* α-cristobalite SiO2(101) with 4.9 Si-CH3 per nm², recoil ejection of O from the surface, PKA: O with 2 O–Si bonds to the surface, depth from topmost atom: 2.45 Å, direction: outward normal, cell: 1.63 nm², temperature: 0 K: r²SCAN mean length of its O-Si bonds to the surface (before the kick) 1.62 Å, net Bader charge of the kicked oxygen atom prior to recoil -1.62 e, mean Bader charge on the bonded Si neighbors before the kick 3.17 e